crystal  symmetry  system  functional  remark  result
Mo2 Zr3  R-3m  using the Ti$_3$Mo$_2$ cell parameters  HSE06  -  density of states within about 0.2 eV of the Fermi level 0.738 states/eV per atom
Au2 Cd2 La1  I4/mmm  -  HSE06  -  density of states within about 0.2 eV of the Fermi level 0.455 states/eV per atom
Ga5 Hf1  Cmmm  using the HfAl$_5$ cell parameters  r²SCAN  without LO-TO splitting  top optical phonon 206 cm⁻¹
2H-silicon carbide  P6$_3$mc  uniaxially strained by -4.5% along [0001]  r²SCAN  -  mean transverse strain 0.430 %
Sn1 Zr2  P4/nmm  -  PET-OMat-S (machine-learned potential)  -  volume 23.1 Å³ per atom
Ag1 H6 Rb2 Rh1  P-3m1  biaxially strained by -3% in the (0001) plane  PBEsol  without LO-TO splitting  top optical phonon 1833 cm⁻¹
Bi1 In2 Sb1 Se4  P2/m  biaxially strained by +1.6% in the (001) plane  PBEsol  -  volume 27.0 Å³ per atom
P2 Rh3  P-4m2  -  PBEsol  -  energy of formation -0.75 eV per atom
Co1 Mo1 N2  P6$_3$mc  -  AM05  doubtful: it includes the strain energy of another functional's geometry  energy of formation -0.35 eV per atom
Cu1 Ni1 Sc1 Zn1  F-43m  -  r²SCAN-L  -  density of states within about 0.2 eV of the Fermi level 0.585 states/eV per atom; mean Fermi velocity 5.266 10⁵ m/s
Au2In2BiSb  P-4m2  +3% biaxial strain in the (001) plane  r²SCAN+SOC  -  volume 26.4 Å³ per atom
MoAl  Cm  -  HISS  -  density of states within about 0.2 eV of the Fermi level 0.497 states/eV per atom
Ca1 O8 Pd1 V2  P-3  using the BaV$_2$PdO$_8$ cell parameters  r²SCAN+D3(BJ)-ATM  without LO-TO splitting  top optical phonon 937 cm⁻¹
Al5 As4 N1  R3m  -  PET-OMAD-S (machine-learned potential)  -  energy of formation -0.39 eV per atom
Al4 N3 P1  P-43m  -  LDA  -  longitudinal speed of sound in a polycrystal 9.514 km/s; transverse speed of sound in a polycrystal 5.416 km/s; elastic Debye temperature 776.8 K
Cl1 Cs1 K1 O2  Cm  -  PBEsol  -  volume 26.5 Å³ per atom
Hg3 Pb2 Se5  R3m  -  PBEsol  -  energy of formation -0.23 eV per atom
Gd1 Mg1 Pt2 Sc2  C2/m  -  r²SCAN  -  density of states within about 0.4 eV of the Fermi level 0.711 states/eV per atom; spin polarisation near the Fermi level -1.86 %; highest zone-centre vibration of the computed cell 302.9 cm⁻¹; largest spin moment on one atom 7.219 μB
diyttrium carbide  P-3m1  -  PET-OMAD-S (machine-learned potential)  -  energy of formation -0.32 eV per atom
N5 Ta3 W2  P-6m2  -  OFR2  -  density of states within about 0.2 eV of the Fermi level 0.360 states/eV per atom
YbHgSn  P63mc  -  HSE03  doubtful  density of states within about 0.2 eV of the Fermi level 0.127 states/eV per atom
YSc2GaN4  Cmmm  -2.4% biaxial strain in the (001) plane  r²SCANh  -  calculated smallest direct gap 1.350 eV
As2 Ge1 Te4  R-3m  -3.6% [1-100] uniaxial strain, lateral dimensions fixed  r²SCAN+rVV10  -  lowest optical phonon at the zone centre (negative if imaginary) -63.82 cm⁻¹
Bi2 K1 Mg2 Na1  P4mm  -  PET-MAD-S 1.6 (machine-learned potential)  -  lowest optical phonon at the zone centre (negative if imaginary) 60.83 cm⁻¹
Ag1 Al1 Zr1  P-6m2  -  PET-OMAD-S (machine-learned potential)  -  bulk modulus 104 GPa
Ag1 La1 O2  P6$_3$/mmc  -  PBEsol  -  static permittivity 11.8
Al1 Nb1 Ti1  Imm2  -  r²SCAN  -  resistivity at 300 K 54.7 μΩ cm
Al6 Ba2 In1 Mg1  C222  -  HSE06  -  density of states within about 0.4 eV of the Fermi level 0.225 states/eV per atom; highest zone-centre vibration of the computed cell 336.8 cm⁻¹; energy of mixing from BaMgAl3 and BaInAl3 in the I-4m2 structure -9.579 meV/atom
La3Al  I4/mmm  -  PBEsol  -  volume 28.7 Å³ per atom
Ge2 Si5 Sn1  R3m  -  HSEsol  -  calculated band gap 0.54 eV
Hf1 P2 Ti3  I4mm  -  PET-OMAD-S (machine-learned potential)  without LO-TO splitting  top optical phonon 379 cm⁻¹
PdCu2  P-3m1  -  r²SCAN  -  density of states within about 0.2 eV of the Fermi level 0.390 states/eV per atom; mean Fermi velocity 7.486 10⁵ m/s